Simulation summary

Crystal, Space group, Case, Theory, Remark, ²⁷Al isotropic hyperfine coupling constant [MHz], ²⁷Al dipolar hyperfine coupling b (A∥ = a_iso + 2b) [MHz]
wurtzite aluminum nitride, -, "titanium replacing aluminum complexed with a hydrogen interstitial defect (Ti_Al–H_i), charge -2, spin 1, about Cs symmetry, nucleus: Al with 4 N at 1.83 to 1.91 Å, 3.23 Å from the atom with the most spin, mean of 2 alike", PBEsol on HSE06 geometries, the isotropic part lacks core polarization, 4.05, 0.49
θ-Al2O3, C2/m, "vacancy of O next to interstitial H, charge 0, spin 1/2, on the O site with 3 Al at a mean 1.79 Å, about Cs symmetry, nucleus: Al with 3 O at 1.76 to 1.80 Å and 1 H at 1.93 Å, with the most spin, mean of 2 alike", HSE, this charge is never the stable one; the isotropic part lacks core polarization, 425, 26.0